| Crystal | Space group | System | Functional | Calculated E_gap [eV] |
|---|---|---|---|---|
| trigonal hafnium niobium titanium nitride (HfNb3Ti2N6) | P3m1 | in the unit cell of HfNb3V2N6 | DFT (PBEsol) | 0.0 |